Calculated properties

β-gallia (space group C2/m, no. 12), Co atom occupying a Ga lattice site, charge +1, spin 1/2, on the Ga site with 6 O at a mean 2.00 Å, about Cs symmetry, nucleus: Co with 6 O at 1.84 to 1.95 Å, part of the defect and with the most spin; HSE06 hybrid DFT (remark: not checked against measurements); cobalt-59 electric quadrupole coupling constant eQV_zz/h: -129 MHz; asymmetry of the EFG tensor: 0.44
monoclinic hafnium dioxide, Co atom occupying a Hf lattice site, charge 0, spin 5/2, about C1 symmetry, nucleus: Co with 6 O at 1.85 to 2.14 Å, part of the defect and with the most spin; r2SCAN on HSE06 geometries (remark: not checked against measurements; a lower, rearranged state exists); cobalt-59 electric quadrupole coupling constant eQV_zz/h: 121 MHz